Computed values

DD-r²SCAN predicts that the point defect Al_Hf in HZO (Pc) (an ordered alloy, in its lowest form at each charge) (remark: not checked against measurements) has a lowest eigenvalue of the elastic dipole tensor in charge state -1, with the Fermi level at the VBM (positive for lattice expansion) of -7.3 eV, an intermediate principal value of the elastic dipole tensor (positive = expansive) for charge state -1, Fermi level at the VBM of -5.9 eV and a largest principal elastic dipole component, q = -1, Fermi level referenced to and set at the VBM (positive sign for lattice dilation) of 3.2 eV.